Simulation summary

Crystal & Space group & Case & Functional & Surface energy σ [J m-2] \\
\hline
Ca$_2$GeS$_4$(100) surface & Pnma, orthorhombic & Ca termination above 2 S & r2SCAN+rVV10 & 0.69 \\